Computed values

[r²SCAN+D3(BJ)] LaO₆Sc₃ (R3), neutral Va_Sc (site 1 of 3), 40-atom simulation cell: net μ_spin per cell = 3 μB, highest spin moment of any atom = 0.606 μB
[SCAN] Ge₅Sn (P6₃mc), neutral Va_Ge (site 4 of 5), 48-atom simulation cell (remark: doubtful): net μ_spin per cell = 0.000 μB
[r2SCAN] M'-yttrium tantalate (P2/c), N_O (3-fold site), 12.5% N-doped: net μ_spin per cell = 1 μB
[LDA] Cl₆IrKNi (P312), neutral Cuᵢ, 27-atom simulation cell: net μ_spin per cell = 5 μB, highest spin moment of any atom = 1.245 μB